Calculated properties

Compound	Symmetry	Case	Method	Remark	Vertical optical transition energy for electron ionization at q = -2 [eV]	Vertical emission energy for radiative hole capture at charge state -2 [eV]
α-Al2O3	-	iron incorporated on the aluminum sublattice, overall spin moment 4 μB when the defect charge is -1, 3 μB when it is -2	HSE06 hybrid DFT	such energies were too low in their lab check	1.75	6.36
4H-SiC	P63mc	silicon divacancy, on two quasi-cubic Si lattice sites, total spin moment 3 μB in the -1 charge state and 4 μB in the -2 charge state	HSE06 hybrid DFT	the same atoms are lower as another defect; the spin is unsure; the pair isn't bound at some charges; such energies were too low in their lab check	1.50	1.64